Calculated properties

Within HSE06 on r2SCAN+rVV10 geometries, layered hexagonal GaN alloyed with Zn and Zr (16.7% and 16.7% of the cation sublattice, respectively), flat layers imposed (wz (0001) in-plane lattice, ε∥ = -2%, 1 SQS, Ga32Zn8Zr8N48) (remark: not checked against measurements) is found to have an energy above the wurtzite film of 458.3 meV per formula unit. layered hexagonal AlN alloyed with Mg and Ti (16.7% and 16.7% of the cation sublattice, respectively), flat layers imposed (wz (0001) in-plane lattice, ε∥ = -2%, 1 SQS, Al32Mg8Ti8N48) was studied in LDA (remark: not checked against measurements), where its energy above the wurtzite film equals 372.5 meV per formula unit.